{"compound": "trigonal CaMn2Sb2", "space_group": "#164", "system": "same cell size and shape as CaMn2Bi2", "method": "N12", "remark": "doubtful: it relaxed to a cell whose proportions differ from the given one's by over 8%", "magnetic moment [μB/atom]": 1.13}
{"compound": "orthorhombic WTi3O8", "space_group": "#71", "system": "(001) biaxial strain, ε = +2.4%", "method": "OFR2", "magnetic moment [μB/atom]": 0.16}
{"compound": "VWO4", "space_group": "Pmc21", "method": "r2SCAN-L", "magnetic moment [μB/atom]": 0.34}
{"compound": "orthorhombic Y2MnS4", "space_group": "#36", "system": "ferromagnetic configuration", "method": "HSE06 hybrid DFT", "magnetic moment [μB/atom]": 0.71}
{"compound": "Nd2CuO4", "space_group": "I4/mmm", "system": "at 1.5 GPa", "method": "DFT (PBEsol)", "magnetic moment [μB/atom]": 0.80}
{"compound": "tetragonal NpBr4", "space_group": "#141", "system": "(100) biaxial strain, ε = +1.5%", "method": "r2SCAN meta-GGA", "magnetic moment [μB/atom]": 0.60}
{"compound": "monoclinic Ni13Co2", "space_group": "#12", "method": "r2SCAN meta-GGA", "magnetic moment [μB/atom]": 0.89}
{"compound": "orthorhombic UIrSi", "space_group": "#62", "system": "(001) biaxial strain, ε = +1.5%", "method": "LDA+SOC", "magnetic moment [μB/atom]": 0.18}